triclinic Tl2Te3O7 in P-1, triclinic was studied in G0W0 with the Bethe-Salpeter equation (from r2SCAN), where its computed G0W0+BSE optical gap equals 3.99 eV, its lowest direct excitonic transition energy from G₀W₀ and the Bethe–Salpeter equation equals 4.04 eV and its computed excitonic binding energy entering the optical bandgap equals 0.37 eV.